Crystal; Symmetry; Method; ΔH_f [eV per atom]
Pt2PdGa; P4/mmm, #123; r2SCAN; -0.46